Computed values

Task: estimate the HSE06 ΔSCF on r2SCAN+rVV10 geometries result for a surface Ti atom (bonded to 5 O, and to I of the adsorbate; 0.8 Å below the adsorbate-free surface's top heavy atom) beside reacted SiH2I2 (split into H2ISi (on O and Ti) and I (on Ti)) on bare (101) surface of anatase TiO2 (coverage = 0.86/nm2) (remark: its lab check passed, but had no case like this; other products may be lower; less sure, as electrons probably drifted into a level that the hole pulls down; less sure for a transition metal in a compound).
Answer: core-level Ti 2p3/2 binding-energy shift (relative to the substrate's own line) -0.29 eV